Calculated properties

## Ti2Ru4Ni2B (space group I4/mmm, tetragonal)
HSE06 results
V/N: 12.4 Å³/atom

## MgMnRh2 (space group R-3m, rhombohedral)
AM05 results
magnetization M: 0.00 μB per atom

## PNbO4 (space group C2/c)
r2SCAN results
me*: 0.89 m₀

## ordered Hf2Fe2CuRhAl0.5In1.5 (space group Fmm2, orthorhombic)
PET-OMat-S (machine-learned potential) results
remark: not the ground state
modulus of rigidity (Hill average): 66.61 GPa
Hill-averaged Young's modulus: 173.2 GPa
νH: 0.300
vL (polycrystal): 4.627 km s⁻¹
S-wave velocity of the polycrystalline material: 2.472 km s⁻¹
Debye temperature (elastic): 328.8 K

## InGa2Al3As6 (space group P3m1, trigonal), uniaxial strain ∥ [11-20]: -1.6%
r²SCAN+D3(BJ) results
reciprocal of the direction-averaged inverse hole effective mass: 0.271 m₀

## C3H3IN2O3 (space group P2_1/m, monoclinic)
r²SCAN+D3(BJ) results
remark: doubtful
me*: 5.95 m₀

## zinc monoxide (ZnO) (space group P3m1, trigonal), +2.4% uniaxial deformation along [11-20], cell otherwise fixed
HSE06 results
calculated VBM–CBM gap: 2.34 eV
lab value: unstrained ZnO (phase not stated): band gap = 3.2 eV (near room temperature)

## Mo2RuCo5 (space group Amm2, orthorhombic)
revTPSS results
remark: doubtful: it includes the strain energy of another functional's geometry
E_form: -0.02 eV per atom

## Sc2Ni6B (space group Fm-3m)
HSE06 results
calculated VBM–CBM gap: 0.00 eV

## C7H3F2P (space group P21/m)
rVV10 results
E_form: -0.21 eV per atom

## B2AsP (space group P-4m2)
MACE-MPA-0 (machine-learned potential) results
bulk modulus K: 166 GPa

## HfTeF2 (space group Pmmn)
r2SCAN results
median optical transition energy: 4.274 eV

## Fe2MnNi (space group Fm-3m)
PBEsol results
remark: without LO-TO splitting
highest optical phonon frequency at Γ: 253 cm^-1

## NaMnSnO4 (space group Cmcm, orthorhombic)
PBE+U results
V/N: 13.2 Å³/atom

## Li2HAsS4 (space group P1, triclinic)
HSE06 results
E_form: -0.61 eV per atom

## ordered BaZn0.5Mg0.5 (space group Imm2, orthorhombic), in the Ba2ZnAl lattice
LDA results
avg. Fermi velocity vF: 3.483 10⁵ m/s

## CuSnS3 (space group P2_1/m, monoclinic)
MS0 results
average DOS within approximately ±0.2 eV of the Fermi level: 0.293 states/eV per atom

## SrBi2SnO6 (space group R3, rhombohedral)
r2SCAN results
me*: 1.27 m₀

## CsLiHgF6 (space group P-31m)
PBEsol results
V/N: 18.6 Å³/atom

## silicon ditelluride (SiTe2) (space group P6_3/mmc, hexagonal)
LDA results
remark: doubtful: it includes the strain energy of another functional's geometry
energy relative to the 1T phase: 172.9 meV/atom

## ordered InSb0.5As0.5 (space group P-4m2, tetragonal), uniaxial strain ∥ [110]: +1%
SevenNet-l3i5+D3(BJ) (machine-learned potential) results
E_strain: 0.306 meV/atom
longitudinal stress in uniaxial tension (+) or compression (−): 0.316 GPa

## Hf3Rh2PdAl3 (space group P-62m, hexagonal)
LDA results
remark: doubtful: it includes the strain energy of another functional's geometry
E_form: -0.84 eV per atom

## Cs2CrClBr5 (space group I4mm, tetragonal), collinear AFM, moments changing sign from one (001) plane to the next
HSE06 results
calculated VBM–CBM gap: 0.00 eV

## Hf3Ti3S2Se10 (space group Cm, monoclinic)
rev-vdW-DF2 results
V/N: 22.8 Å³/atom

## C6H12Se2 (space group P-1, triclinic), under 1 GPa
r²SCAN+D3(BJ) results
V/N: 9.5 Å³/atom

## Sc6IrTeSe (space group P-62c)
PET-MAD-S 1.6 (machine-learned potential) results
E_form: -0.99 eV per atom

## Ag2CdSiSe3Te (space group Cm, monoclinic)
r²SCAN+D3(BJ) results
remark: doubtful: it includes the strain energy of another functional's geometry
E_form: -0.34 eV per atom

## CaPdBN (space group P4/nmm, tetragonal)
PBEsol results
E_form: -1.00 eV per atom

## HfPdNiGa (space group F-43m)
r2SCAN results
V/N: 15.0 Å³/atom

## KGaSnS4 (space group I-4, tetragonal)
PBEsol results
me*: 0.44 m₀

## Rb2MnI4 (space group I4/mmm)
LDA results
remark: not the ground state
magnetization M: 0.71 μB per atom

## palmierite-type strontium orthovanadate, uniaxial strain ∥ [1-100]: -1.5%
r2SCAN results
remark: doubtful
me*: 2.18 m₀